crystal; system; functional; remark; length of the new Si-O bond in the product [Å]; length of the new H-O bond in the product [Å]
OH-terminated amorphous SiO₂ (4.1 OH nm⁻²); reaction O-H* + Si2H6 → O-SiH2(SiH3)* + H2 (first ligand exchange), 1.45 nm² cell; r²SCAN+rVV10; one patch of a glass that a learned potential made; 1.67; 0.97